Task: estimate the HSE06 on r2SCAN geometries result for an In atom (with a share of the trapped electrons; neighbours O at 2.12, 2.20 and 2.20 Å; nearest metal In at 2.88 Å; 5.23 Å from the defect) at interstitial H (charge -1; as a hydroxyl; nearest metals In at 2.5 Å, Ga at 2.5 Å, Ga at 2.6 Å, Zn at 2.6 Å and In at 3.1 Å) in low-density amorphous structure of InGaZnO₄ at 5.53 grams per cubic centimetre (remark: such values missed their lab check, which had only other elements; a learned potential made the glass; metals trap two of the electrons, and in HSE06 such forms are almost never as stable as charge +1; includes a lasting rearrangement of the glass).
Answer: ¹¹⁵In NMR quadrupolar coupling parameter C_Q 421 MHz and electric field gradient asymmetry parameter 0.66

Q: What does r2SCAN-D4//ωB97X-D3(BJ) give for the gas-phase adduct of RhCl(PF₃) with H₂O preceding oxidative addition to form RhH(OH)Cl(PF₃) (S = 1) (remark: not checked against measurements)?
A: The relative enthalpy at 298 K (vs. separated reactants) is -64.9 kJ/mol.

Task: estimate the harmonic transition-state theory on r2SCAN+rVV10//rev-vdW-DF2 result for the reaction CH3CO* → CH3C* + O* on Mo(321) (remark: the same calculation in rev-vdW-DF2 missed its lab check on barriers).
Answer: log10 of the rate constant of the forward reaction in s⁻¹ at 200 °C 10.0, log10 of the rate constant of the forward reaction in s⁻¹ at 300 °C 10.5, log10 of the rate constant of the forward reaction in s⁻¹ at 400 °C 10.9 and log10 of the reverse rate constant in s⁻¹ at 300 °C, per site at unit coverages -3.7

Task: estimate the rev-vdW-DF2//r2SCAN+rVV10 result for the reaction N-[C2H6ClSi]* + MoO2Cl2 → N-MoOCl2(O[C2H6ClSi])* at a full inhibitor layer of dichlorodimethylsilane (bound by SiMe2Cl2 + H* → SiC2H6Cl* + HCl; 2.6 per nm²), less one molecule per cell, on amorphous Si3N4 with 4.3 NH2 and 4.3 NH per nm² (1.16 nm² cell) (remark: not checked against measurements; its edge-sharing tetrahedra may be unusually reactive; one patch of a glass that a learned potential made; the slab has a lower form).
Answer: transition-state level, with the zero of energy at the separated reactants 1.43 eV, activation barrier from the adsorbed state 2.49 eV and final-state energy with products adsorbed, relative to reactants at infinite separation -0.61 eV

Q: What does r2SCAN+SOC give for Zr₃Ga₅ (space group Cmcm, no. 63) (crystal structure from r2SCAN, cell edges b, a, c in order of increasing length)?
A: The resistivity–mean free path product for transport along a, constant-λ approximation is 25.0 ×10⁻¹⁶ Ω m², the resistivity–mean free path product for transport along b, constant-λ approximation is 24.8 ×10⁻¹⁶ Ω m², the resistivity–mean free path product for transport along c, constant-λ approximation is 20.3 ×10⁻¹⁶ Ω m² and the resistivity scaling figure of merit ρλ (constant-λ approximation, from orientation-averaged σ) is 23.2 ×10⁻¹⁶ Ω m².

Task: estimate the unimolecular rate theory on PBE0-D3(BJ) result for gaseous CH2CHC(O)CHCHCCH (10 Pa in 100 Pa of N2) (remark: the same calculation in ωB97M-V missed its lab check on main-group rates; faster routes may be missing).
Answer: common logarithm of the upper bound to the total one-step unimolecular thermal decomposition rate in s⁻¹ at 100 °C -28.7, common logarithm of the upper bound to the total one-step unimolecular thermal decomposition rate in s⁻¹ at 200 °C -18.4, common logarithm of the upper bound to the total one-step unimolecular thermal decomposition rate in s⁻¹ at 300 °C -11.6, common logarithm of the upper bound to the total one-step unimolecular thermal decomposition rate in s⁻¹ at 400 °C -6.9 and conservative (lower-bound) decomposition temperature, total one-step unimolecular rate of 0.01 s⁻¹ 550 °C

Task: estimate the r2SCAN+rVV10 result for the band of the symmetric Hf-Cl stretch of Cl bonded to Hf (one mode per cell) at the reacting site after the step HfCl4 → HfCl3* + Cl* on Cu(111) with no preadsorbed species (A_cell = 0.9 nm²) (remark: the product may have lower forms).
Answer: mean bond length ⟨r⟩ of the stretching bonds 2.328 angstrom and Cartesian interatomic force constant along the bond 13.5 eV/Å²

Q: What does ωB97M-V//ωB97X-D3(BJ) give for YCl₃(OH₂)(g) dissociating to YCl₃(g) and H₂O(g) (remark: not checked against measurements)?
A: The bond dissociation energy (BDE) at 0 K is 1.18 eV.

Q: What does DFT (PBEsol) give for solute Si at the Mo(110)/bcc-Ta(110) CSL heterointerface (area per solute 0.63 nm², surface cell ratio 9:8, relative rotation 19.5°, residual Ta strain 1.1% / 1.1%) (remark: the same calculation in r2SCAN missed its lab check; an idealized interface, with no sites tried inside the Ta; an atom of the conductor has entered the other material)?
A: The change in Griffith work of interfacial separation per solute atom (Rice-Wang, negative if embrittling), solute on the tantalum fracture surface is -0.44 eV.

Q: What does ωB97X-D3(BJ) give for gaseous GeMe2Br2 (name: dibromodimethylgermane)?
A: The Ge–C distance (center to ligand) is 1.932 angstrom, the Ge–Br distance (center to ligand) is 2.300 angstrom, the θ_Br-Ge-Br is 107 degrees, the ∠Br–Ge–C is 108 degrees and the θ_C-Ge-C is 117 degrees.

Task: estimate the CCSD(T)//ωB97X-D3(BJ) result for gaseous RhBr2 (name: rhodium dibromide) (remark: not checked against measurements).
Answer: vertical ionization energy 9.71 eV, EA_v 3.46 eV, adiabatic electron affinity 3.54 eV and vertical detachment energy (VDE) of the anion 3.63 eV

Q: What does rev-vdW-DF2//r2SCAN+rVV10 give for the removal of one surface atom as Al(g) on initially bare Al(100), after adsorbing 18.9 O per nm² (1.27 nm² cell) (remark: not checked against measurements; a rebuilt layer, which a real surface needn't reach; an upper bound)?
A: The removal energy of the most easily removed site found, with surface species providing any ligands is 3.95 eV.

Q: What does r2SCAN+rVV10//rev-vdW-DF2 give for Ru(CO)₅* dissociation into Ru(CO)₄* and CO* on Ru(0001) (remark: the same calculation in rev-vdW-DF2 missed its lab check; it probably has a faster way to split; a reactant or product has no intact minimum)?
A: The apparent activation barrier, referenced to the gas-phase reactant is -5.23 eV.

Q: What does r2SCAN on HSE06 geometries give for a gallium monovacancy in GaAs (charge -2, spin 1/2, about C3v symmetry, nucleus: Ga with 4 As at 2.43 to 2.48 Å, 4.61 Å from the atom with the most spin, mean of 6 alike) (remark: sensitive to the k-mesh; rough, as it's sensitive to the k-mesh; the isotropic part lacks core polarization; in a test radical the isotropic part was over 25% off the all-electron value)?
A: The gallium-69 contact hyperfine constant is -7.53 MHz and the axial hyperfine coupling constant b of ⁶⁹Ga (with A∥ = a + 2b) is -0.19 MHz.

Q: What does r2SCAN + a Boltzmann size-effect model give for MgCu₄In (space group F4̄3m, no. 216) (monocrystalline with (110) top facet, current flow along [11̄0], zero surface specularity) (remark: not checked against measurements; its bulk resistivity comes from a calculation that missed its lab check)?
A: The film resistivity ρ at t = 5 nm, T = 295 K is 18.0 micro-ohm cm, the film resistivity ρ at t = 10 nm, T = 295 K is 13.4 micro-ohm cm and the film resistivity ρ at t = 20 nm, T = 295 K is 11.0 micro-ohm cm.

Task: estimate the optB88-vdW//rev-vdW-DF2 result for MoO₂Cl_ads → MoOCl_ads + O_ads on silicon-terminated Mo₅Si₃(110) (remark: the same calculation in rev-vdW-DF2 missed its lab check; the saddle has no imaginary mode on a rigid slab).
Answer: energy barrier for the surface reaction from the adsorbed initial state 0.37 eV

Q: What does r2SCAN-D4//ωB97X-D3(BJ) give for the bimolecular gas-phase exchange BCl₃ + SiH₂I₂ → BCl₂I + SiH₂ClI (remark: not checked against measurements)?
A: The singlet TS enthalpy relative to isolated reactants (T = 298 K) is 118.0 kJ/mol.

Task: estimate the PBEsol on HSE06 geometries result for carbon substituting for oxygen in alpha-Al₂O₃ (space group R3̄c, no. 167) (charge 0, spin 1, about C2 symmetry, nucleus: O with 4 Al at 1.86 to 1.95 Å, 2.91 Å from the atom with the most spin, mean of 2 alike).
Answer: Fermi contact hyperfine coupling a_iso of ¹⁷O -2.58 MHz, oxygen-17 anisotropic hyperfine constant b, defined by A∥ = a + 2b -1.44 MHz, oxygen-17 quadrupole coupling constant (QCC) 2.21 MHz and net unpaired spin inside the atomic Voronoi polyhedron 0.015 electrons

Q: What does HSE06-D3(BJ)//r2SCAN+rVV10 give for the reaction [C2H5S]* + HfCp(NMe2)3 → NMe2* + [C2H5S]Hf(C5H5)(NMe2)2 (HfCp(NMe2)3 = (cyclopentadienyl)tris(dimethylamido)hafnium) at a full inhibitor layer of ethanethiol (bound by EtSH + OH* → C2H5S* + H2O; 3.3 per nm²) on amorphous HfO₂ with 6.7 OH/nm² (slab cell with a surface area of 1.19 nm²) (remark: not checked against measurements; an unconfirmed saddle; one patch of a glass that a learned potential made)?
A: The transition-state level, with the zero of energy at the separated reactants is 0.38 eV and the activation barrier from the adsorbed state is 1.38 eV.

Q: What does PBE0-D3(BJ) on r2SCAN+rVV10 geometries give for the reaction Si-O + H2O → Si-OH + H-O of one molecule with one Si-O bond in vitreous Zn₂SiO₄ (single typical site, bond length 1.62 Å, target Si coordination: 4 O, leaving O coordination: 1 Si and 2 Zn, angles to the bond at O: 120°, 141°) (remark: not checked against measurements; a learned potential made the glass; other bonds change too; the search is unsure in glasses with a metal)?
A: The pre-reactive complex energy relative to the separated reactants (free molecule and empty glass) is 0.24 eV.

Task: estimate the DFT-LDA result for wurtzite-type AlN with gallium substituted on 83.3% of the cation sites (zero stress, one Ga₄₀Al₈N₄₈ special quasirandom structure (SQS), single-domain) (remark: not checked against measurements).
Answer: e33 0.91 C/m², e31 -0.50 C/m², e15 -0.34 C/m² and thin-film piezoelectric stress constant e31,f (clamped) -0.72 C/m²

Q: What does HSEsol give for an oxygen monovacancy next to boron substituting for silicon in HfSiO₄ (space group I4₁/amd, no. 141) (minimum-energy configuration at every charge state) (remark: the supercell may bias an open shell's anisotropy; not checked against measurements)?
A: The lowest principal value of the force dipole tensor at defect charge q = 0 (positive when it dilates the crystal) is -12.6 eV, the second-largest principal component of the elastic dipole tensor for charge state 0 (positive if the defect expands the lattice) is -8.2 eV and the P1 in the 0 charge state (elastic dipole principal values ordered P1 ≥ P2 ≥ P3, positive for dilatation of the crystal) is -3.9 eV.

Task: estimate the r2SCAN-D4/SMD//B3LYP-D4 result for the Si-N cleavage reaction in silicon nitride wet etching by aqueous OH⁻ (model cluster SiF₃-NHSi(OH)₃) (3 additional explicit H₂O, etchant at 1 mol L⁻¹, associative reaction path) (remark: this method missed its lab check; ωB97M-V's Si-N barriers are far below those from measured etch rates).
Answer: activation free energy at 25 °C (largest rise from the reactants or any earlier minimum) 56.1 kJ/mol and log10 of the reaction rate per bond in 1/s from the Eyring equation at 25 °C with 1 M etchant 3.0

Task: estimate the DD-r2SCAN result for molybdenum substituting for indium in bixbyite In₂O₃ (space group Ia3̄, no. 206) (at the In site with 6 O neighbors (average distance 2.19 Å), spin moment 0 μB in the +3 charge state and 1 μB in the +2 charge state) (remark: the host also self-traps holes; such values missed their lab check).
Answer: PL band width W(0 K) for hole capture by the +2 state 0.49 eV